Within PBEsol at r2SCAN's lattice, the C_N–B_Si complex in beta-Si₃N₄ (charge state +1, C1 symmetry) is found to have a ⟨d(B–N)⟩ over 3 N neighbors of the defect B of 1.488 Å and a C–N bond length at the defect of 1.528 Å.